DFT results

According to HSEsol, Ta₈Rh(100) surface (space group I4/mmm) (9.7 Å thick film) has a calculated band gap Eg of 0.00 eV.
At the DFT-r2SCAN level, Zr₂Ni₃Sn₂(11-20) surface (space group R3m) (6.5 Å thick film) shows a mean nearest-neighbour distance of 2.595 angstrom, a geometric slab thickness excluding atomic radii of 4.627 angstrom and a shortest nearest-neighbor distance of 2.507 angstrom.
At the DFT-PBEsol level, a neutral Mg vacancy in Mg₂Pt₆B (space group P4/mmm) (36-site supercell) shows a N(E) within ~0.4 eV of EF of 0.603 states/eV per atom.
At the r2SCAN+rVV10 level, Pd substituting for Ir (4-fold site) in Mg2MnIr5B2 (space group P4/mbm) (1 in 20) (remark: not the ground state; doubtful: it includes the strain energy of another functional's geometry) shows a substitutional energy of 0.35 eV.
According to DFT-r2SCAN, CsCuCdS₂ (space group Cmme) has a volume per atom of 27.3 A^3/atom.
At the DFT-PBEsol level, CoNi2RuCu3 (space group Imm2) shows a N(E) within ~0.4 eV of EF of 1.130 states/eV per atom, a spin polarization ratio near the Fermi energy of -36.24 %, a largest local magnetic moment (spin contribution) of 1.629 Bohr magnetons and an alloy formation enthalpy from the Imm2 parent compounds CoNi₃Cu₃ and CoRu₃Cu₃ of 58.32 meV/atom.
According to SevenNet-l3i5 (machine-learned potential), Sc₃RhAl₃Si₂ (space group P-62m) has a volume per atom of 17.1 A^3/atom.
At the DFT (LDA) level, SrGaSiH (space group P3m1) shows a calculated largest eigenvalue gap in the neighborhood of the Fermi level of 0.365 eV and a calculated energy of the lowest unoccupied state relative to the highest occupied state of 0.365 eV.
At the r2SCAN+rVV10 level, a neutral Ta-on-Pt antisite (next to 8 Pt and 4 V) in TaVPt6 (space group P4/mmm) (32-atom cell) shows a N(E) within ~0.4 eV of EF of 0.665 states/eV per atom, a spin polarization ratio near the Fermi energy of 46.04 %, a total magnetic moment per cell of 9.817 Bohr magnetons and a largest local magnetic moment (spin contribution) of 2.134 Bohr magnetons.
At the DFT-HSE06 level, a neutral Pd self-interstitial in KGdPdO₃ (space group C2/m) (36-atom cell, chemical potentials of the pure elements) (remark: doubtful: it includes the strain energy of another functional's geometry) shows a defect formation energy of 2.82 eV.
At the DFT-HSE06 level, ScHfAg(001) surface (space group Pnma) (12.1 Å thick film) shows a work function of 3.72 eV.
At the DFT-HSE06 level, InGa₃PAs₃(010) surface (space group P1) (6.0 Å thick film) shows an electron affinity of 4.54 eV.
At the r2SCAN-L level, a W-for-Sc substitution in ScTe₂ (space group C2/m) (1-in-10 replacement) (remark: doubtful: it includes the strain energy of another functional's geometry) shows a substitutional energy of 4.34 eV.
According to DFT-r2SCAN, a Zr-for-Hf substitution in Hf₂Zn (space group I4/mmm) (1-in-18 replacement) has a N(E) within ~0.4 eV of EF of 0.640 states/eV per atom.
According to OFR2, a Nb-for-Zr substitution in ZrMoSi₄C₆ (space group Pmm2) (1-in-4 replacement) (remark: doubtful: it includes the strain energy of another functional's geometry) has a substitutional energy of 0.53 eV.
According to DFT-r2SCAN, a neutral Sr vacancy (site 3 of 3) in Sr4Bi2O (space group P21/m) (28-atom cell, from the pure elements) has a defect formation energy of 3.30 eV.